Calculated properties

Al4P2S3, (11-20) film, about 8 Å thick (on the ordered crystal's own axes) by RPBE => work function 5.5 eV